Calculated properties

Calculations on a C atom (in C10H14IrO4; bonded to 3 H and C; one of 4 alike) of the adsorbed product of the step N-H* + Ir(acac)3 → N-Ir(acac)2* + Hacac on β-Si3N4(0001) slab terminated by 6.0 NH2 and 6.0 NH per square nanometer of surface (adsorbate coverage of 0.67 per nm²) with PBEsol ΔSCF on r2SCAN+rVV10 geometries (remark: not checked against measurements; the product may have lower forms) yield a core-level C 1s binding-energy shift (relative to C bonded to 3 H and C in gaseous Ir(acac)3) of -0.57 eV.